1. Mo(321) with adsorbed CH2CCH2: rev-vdW-DF2 ΔE_ZPE upon adsorption -0.05 eV, Bader net charge Q_ads -1.31 e, adsorption-induced work function change at a coverage of one adsorbate per 1.11 nm² -0.24 eV, maximum harmonic vibrational wavenumber of the adsorbate 3003 cm-1
2. Si (Fd-3m), recoiling Si atom, bonded to 4 Si, 144-atom cell at 0 K, kicked along [1 0.28 0.54], 26° from pointing at a bonded neighbour, on a line that passes 1.0 Å from the Si atom 2.1 Å ahead, one trajectory after a recoil of 20.6 eV: r2SCAN molecular dynamics ΔE_pot at 3.82 fs (relative to the pristine crystal) 1.72 eV, ΔE_pot at 4.8 fs (relative to the pristine crystal) 2.80 eV, ΔE_pot at 8.02 fs (relative to the pristine crystal) 7.25 eV, ΔE_pot at 12.01 fs (relative to the pristine crystal) 8.09 eV, ΔE_pot at 16.74 fs (relative to the pristine crystal) 5.67 eV, ΔE_pot at 24.54 fs (relative to the pristine crystal) 7.33 eV
3. bare Ge(100) in the p(2×2) buckled-dimer reconstruction, Al atom (in C2H6Al; bonded to 2 C, and to Ge of the surface) of reacted AlMe3 (split into C2H6Al (on Ge) and CH3 (on Ge)), 0.78 nm⁻² coverage: HSE06 ΔSCF on r2SCAN+rVV10 geometries (remark: its lab check passed, but had no case like this; its calibration, in a metal, may not carry over; other products may be lower) Al 2p3/2 XPS peak position on a binding-energy scale zeroed at the adsorbate-free surface's vacuum level and calibrated with one measured line 77.91 eV
4. an isolated pair of neutral S and Xe atoms, lowest electronic state found, relative to the separate atoms: scalar-relativistic PBE0 (remark: not checked against measurements) interaction energy at a separation of 0.6 Å 928.7 eV, interaction energy at a separation of 0.7 Å 561.7 eV, interaction energy at a separation of 0.8 Å 357.4 eV, interaction energy at a separation of 0.9 Å 240.1 eV, interaction energy at a separation of 1 Å 164.9 eV, interaction energy at a separation of 1.1 Å 113.7 eV
5. amorphous mixed oxide of indium, gallium and zinc in the atomic proportions 2:1:1, Zn atom (with a share of the trapped electrons; neighbours O at 1.93, 1.95 and 2.13 Å; nearest metal In at 2.64 Å; 1.68 Å from the defect) at an O vacancy (charge 0; the missing O was bonded to 3 In and 1 Zn; nearest metals Zn at 1.7 Å, In at 2.1 Å, In at 2.1 Å, In at 2.6 Å and In at 3.5 Å): HSE06 on r2SCAN geometries (remark: such values missed their lab check; a learned potential made the glass) zinc-67 quadrupolar coupling C_Q 19.4 MHz, quadrupole asymmetry parameter η 0.18
6. the gas-phase dissociative ionization e⁻ + W(NtBu) → W⁺ + NtBu + 2 e⁻: r2SCAN-D4//ωB97X-D3(BJ) (remark: not checked against measurements) thermodynamic threshold (T = 0 K) 12.80 eV
7. dissociation of adsorbed W(CH3C(CH2)(CH3)N)((CH3)3CN) into W((CH3)3CN)* and CH3C(CH2)(CH3)N* on W(110): harmonic transition-state theory on r2SCAN+rVV10//rev-vdW-DF2 (remark: the same calculation in rev-vdW-DF2 missed its lab check on barriers; a ligand is bound by another atom than usual) log10 k_fwd (s⁻¹) at 200 °C 3.6, log10 k_fwd (s⁻¹) at 300 °C 5.5, log10 k_fwd (s⁻¹) at 400 °C 6.9
8. lone molybdenum adatom on otherwise adsorbate-free β-Mo2N(001): rev-vdW-DF2 (remark: the same calculation in r2SCAN+rVV10 missed its lab check on metal adatoms; one such structure, met by chance) adsorption energy vs. the gas-phase atom in the incorporated or restructured geometry -5.340 eV
9. W_Se–V_Se complex with both defects in the same Se plane of free-standing monolayer 2H-WSe2: rev-vdW-DF2 (remark: not checked against measurements) binding energy (neutral defects, energy released on pairing) 1.02 eV
10. a-TiO2 slab with 4.1 surface OH per nm², reaction O-H* + HfCp(NMe2)3 → O-Hf(C5H5)(NMe2)2* + HNMe2 (HfCp(NMe2)3 = (cyclopentadienyl)tris(dimethylamido)hafnium), 1.46 nm² supercell, gas pressure 10 Pa: transition-state theory on optB88-vdW//r2SCAN+rVV10 (remark: not checked against measurements; an upper limit; one patch of a glass that a learned potential made) activation energy from the local Arrhenius slope for gaseous product desorption at 250 °C 1.38 eV, log10 k in s⁻¹ for the product desorption step at 250 °C 5.0
11. bare α-quartz SiO2(0001), closed by siloxane bridges, reaction HfCl4 → HfCl3* + Cl* (dissociative adsorption), 1.44 nm² simulation cell: rev-vdW-DF2//r2SCAN+rVV10 (remark: not checked against measurements) adsorption energy prior to reaction, negative for binding -0.33 eV, E_rxn at the most stable site found (product vs. separated reactants) 3.12 eV
12. β-Si3N4 (P63/m, hexagonal), N monovacancy complexed with Al substituting for Si, charge -1, spin 1/2, on the N site with 3 Si at a mean 1.73 Å, about Cs symmetry, nucleus: N with 3 Si at 1.72 to 1.76 Å, 1.76 Å from the atom with the most spin, mean of 2 alike: PBEsol on HSE06 geometries isotropic part of the nitrogen-14 hyperfine tensor 15.0 MHz, ¹⁴N anisotropic hyperfine constant b (A∥ = a + 2b) 1.96 MHz, ¹⁴N nuclear quadrupole coupling constant -2.14 MHz, spin density integrated over the atom's Voronoi cell 0.042 electrons